First-principles data

## Ge(100)-(2×1) passivated with one F per dimer atom (two per dimer), etch step (*Ge)GeF3 + Br(g) → *Ge• + GeBrF3(g) (Br• breaking the last Ge-Ge back bond; once the site has reacted with 2 F2), 1.28 nm² surface cell
HSE06-D3(BJ)//r²SCAN+rVV10 with a ωB97M-V cluster correction results
remark: r2SCAN+rVV10 missed its lab check on barriers; a barrierless path may exist; any barrier to the etchant's arrival is left out; its electronic state is in doubt; semilocal DFT tends to lower or remove radicals' barriers; the saddle covers only a later part of the step
ETS − EIS: -0.09 eV

## hydroxylated α-cristobalite SiO2(101) with 4.9 single silanols per nm², reaction O-Cu(dmap)* + H2 → O-CuH* + Hdmap (co-reactant's ligand exchange; following O-H* + Cu(dmap)2 → O-Cu(dmap)* + Hdmap; the grafted Cu is bonded to one O and one OH of the surface; dmap = 1-dimethylamino-2-propoxo), 1.63 nm² surface cell
RPBE//r²SCAN+rVV10 results
remark: r2SCAN+rVV10 missed its lab check on barriers; the reference surface relaxed to a lower form
energy barrier measured from the adsorbed state: 1.10 eV
apparent activation energy (TS relative to the separated reactants): 1.14 eV
barrier for the back reaction of the adsorbed products: 0.61 eV
overall energy barrier including desorption (largest rise from any state to a later one): 1.14 eV

## otherwise Cl-covered Si(001)-2×1, reaction B(CH3)3(g) → B(CH3)2* + CH3* (dissociative adsorption) at the two atoms of one dimer (bare Si and bare Si), 2.36 nm² cell
HSE06-D3(BJ)//r²SCAN+rVV10 results
remark: r2SCAN+rVV10 missed its lab check on barriers
reaction barrier with respect to the adsorbed initial state: 0.11 eV
ΔE‡ relative to separated reactants: -0.36 eV
barrier ΔE‡ to the back reaction: 1.96 eV
effective activation barrier E_eff (maximum height of any state above any preceding state): 0.11 eV

## ScF3(100) at its fivefold site, ligand transfer F* + SiBr4 → Br* + SiFBr3, which hands Br to a top Sc atom (originally bonded to 5 F), 1.62 nm² surface cell
HSE06-D3(BJ)//r²SCAN+rVV10 results
remark: r2SCAN+rVV10 missed its lab check on barriers
energy barrier from the adsorbed state: 0.29 eV
energy of the transition state relative to the isolated reactants: -0.50 eV
ETS − E_products(ads): 0.45 eV

## β-Si3N4(0001) with NH2 at 6.0 × 10¹⁴ cm⁻² and NH at 6.0 × 10¹⁴ cm⁻², reaction B-N-H* + SiH2Cl2 → B-N-SiH2Cl* + HCl (next cycle's ligand exchange; following N-H* + BCl3 → N-BCl2* + HCl and then N-BCl2* + NH3 → N-BCl(NH2)* + HCl and then N-BCl(NH2)* + NH3 → N-B(NH2)2* + HCl; the grafted B is bonded to one NH of the surface), 1.50 nm² supercell
RPBE//r²SCAN+rVV10 results
remark: r2SCAN+rVV10 missed its lab check on barriers
activation barrier, largest rise from a minimum to a saddle: 0.37 eV
ΔE‡ relative to separated reactants: 0.55 eV
reverse activation barrier, highest minimum-to-saddle-point rise: 0.52 eV
overall energy barrier including desorption (largest rise from any state to a subsequent one): 0.64 eV

## GaN(0001) surface with 3/4 ML NH2 and 1/4 ML NH3 atop the surface Ga atoms, etch step *Ga + *NH2 + HBr(g) → *Ga-Br + NH3(g) (HBr turning NH2 into NH3), 1.05 nm² surface cell
RPBE//r²SCAN+rVV10 results
remark: not checked against measurements; a higher saddle may lie on the way; the polar slab has an unscreened field; the saddle covers only a later part of the step; the saddle may be that of another motion
ETS − EIS: 1.09 eV
energy of the transition state relative to the isolated reactants: 0.54 eV

## otherwise hydrogen-covered diamond (111) surface, reaction SiH3* → SiH2* + H* (decomposition of an adsorbed fragment; the group's H moves to a surface C atom that is two bonds from its site) at two neighbouring top atoms (C-SiH3 and bare C), 0.88 nm² supercell
r²SCAN+rVV10 results
remark: this method missed its lab check on barriers
activation energy: 0.50 eV
barrier ΔE‡ to the back reaction: 0.90 eV

## unterminated a-Al2O3 slab, etch step CH3Cl(g) → CH3 (on 1 O) + Cl (on 1 Al), with the surface's O-Al and O-Al formed, and O-Al parted (CH3Cl breaking its C-Cl bond), 1.11 nm² surface cell
rev-vdW-DF2//r²SCAN+rVV10 results
remark: not checked against measurements; one patch of a glass that a learned potential made
activation energy Ea with respect to the adsorbed reactant state: 0.77 eV
E(TS) − E(separated reactants): 0.01 eV
backward activation energy Ea,b: 1.55 eV

## amorphous Si4O5N2, reaction Si-N + H2 → Si-H + H-N of one molecule with one Si-N bond, at the bond with the lowest transition state found
rev-vdW-DF2 on r²SCAN+rVV10 geometries results
remark: barely checked against measurements; a learned potential made the glass; probably about 0.2 eV too low, to judge by coupled cluster on molecules
reaction barrier measured from the molecule's most stable state beside the bond: 0.98 eV